Compound  Space group  Case  Method  Remark  Result
wurtzite InN  P6₃mc, No. 186  point defect As_{N}, direction-averaged, at a neutral defect density of 1e20 cm^-3  HSE06 (partly with r2SCAN force constants) + T-matrix and Boltzmann transport  the same calculation in r2SCAN missed its lab check  κL (300 K, boundary MFP 20 nm) 10.1 W/mK; κL (300 K, boundary MFP 100 nm) 21.9 W/mK; κL (300 K, boundary MFP 1000 nm) 40.4 W/mK
β-Si3N4  P63/m  Ir on Si's site, charge +1, no free-carrier scattering, averaged over directions  HSE06 (partly with r2SCAN force constants) + T-matrix and Boltzmann transport  the same calculation in r2SCAN missed its lab check on dopants that give free carriers; the defect's scattering is probably a little low; this method makes the pure crystal's conductivity far too high  phononic thermal conductivity at 300 K with 1 × 10¹⁷ defects per cubic centimeter 202 W/mK; lattice component of the thermal conductivity at 300 K with 1 × 10¹⁸ defects per cm³ 188 W/mK; κph (T = 300 K, n_def = 1 × 10¹⁹ cm⁻³) 132 W/mK; lattice thermal conductivity at 300 K for a defect concentration of 1 × 10²⁰ cm⁻³ 52.2 W/mK
w-AlN  -  point defect Fe_{Al}, charge state +2, 3 unpaired electrons, free-carrier scattering neglected, defect concentration 1 × 10²⁰ cm⁻³, directionally averaged  r2SCAN + T-matrix and Boltzmann transport  this method missed its lab check on dopants that give free carriers; the defect's scattering is probably a little low; leaves out scattering by the defect's spin or reorientation; rough, as its electronic state depends on the k-points; the force constants are rough  lattice thermal conductivity at 300 K with defect scattering from force-constant changes only 140 W/mK
zincite (ZnO)  -  point defect Niᵢ, q = +2, S = 2/2, without phonon–carrier scattering, n_def = 1×10²⁰ cm⁻³  r2SCAN + T-matrix and Boltzmann transport  this method missed its lab check on dopants that give free carriers; the defect's scattering is probably a little low; leaves out scattering by the defect's spin or reorientation  lattice thermal conductivity perpendicular to the c axis at 300 K 28.0 W/mK; lattice thermal conductivity along the c axis at 300 K 30.7 W/mK
4H-SiC  P63mc  Rh on C's site, 4H polytype, quasi-cubic (k) C site, charge -1, Rh relaxed off the site, no free-carrier scattering, averaged over directions  r2SCAN + T-matrix and Boltzmann transport  this method missed its lab check on dopants that give free carriers; the defect's scattering is probably a little low; rough, as it's largely extrapolated to long waves  phononic thermal conductivity at 300 K with 1 × 10²¹ defects per cubic centimetre 50.1 W/mK
MgO  Fm-3m  B on O's site, neutral, 3 unpaired electrons  r2SCAN + T-matrix and Boltzmann transport  this method missed its lab check; leaves out scattering by the defect's spin or reorientation  phononic thermal conductivity at 300 K with 1 × 10¹⁷ defects per cubic centimeter 53.8 W/mK; lattice component of the thermal conductivity at 300 K with 1 × 10¹⁸ defects per cm³ 53.7 W/mK; κph (T = 300 K, n_def = 1 × 10¹⁹ cm⁻³) 52.7 W/mK; lattice thermal conductivity at 300 K for a defect concentration of 1 × 10²⁰ cm⁻³ 45.8 W/mK; phononic thermal conductivity at 300 K with 1 × 10²¹ defects per cubic centimetre 28.1 W/mK
β-Ga₂O₃  -  point defect Sr_{Ga}, direction-averaged, octahedral Ga position, defect charge -1, carrier scattering of phonons omitted  HSE06 (partly with r2SCAN force constants) + T-matrix and Boltzmann transport  the same calculation in r2SCAN missed its lab check on dopants that give free carriers; the defect's scattering is probably a little low  phononic thermal conductivity at 300 K with 1 × 10¹⁷ defects per cubic centimeter 16.2 W/mK; lattice component of the thermal conductivity at 300 K with 1 × 10¹⁸ defects per cm³ 16.2 W/mK; κph (T = 300 K, n_def = 1 × 10¹⁹ cm⁻³) 15.6 W/mK; lattice thermal conductivity at 300 K for a defect concentration of 1 × 10²⁰ cm⁻³ 12.7 W/mK; phononic thermal conductivity at 300 K with 1 × 10²¹ defects per cubic centimetre 7.14 W/mK
wurtzite BeO  P63mc  As on O's site, neutral, 1 unpaired electron, 1e20 defects/cm³, averaged over directions  HSE06 (partly with r2SCAN force constants) + T-matrix and Boltzmann transport  the same calculation in r2SCAN missed its lab check; leaves out scattering by the defect's spin or reorientation; from a small supercell, whose images affect the defect strongly  phonon thermal conductivity at 300 K with the defect's mass mismatch but unchanged force constants 193 W/mK; lattice thermal conductivity at 300 K with defect scattering from force-constant changes only 157 W/mK